Simulation summary

r²SCAN+U gives TaMoO4 (Cmmm) a ΔH_f of -2.69 eV atom⁻¹.
r²SCAN+rVV10, against HSE06's band edges predicts that interstitial H in La2YO3TeI (P4/nmm) has a donor depth below E_c of 1.61 eV, an acceptor ionisation energy (E_A − E_V) of 1.29 eV, an ionization energy of the deepest defect level, measured from the nearer band edge of 1.29 eV and a formation energy of interstitial H⁺ with the Fermi level at the valence band maximum of 0.53 eV.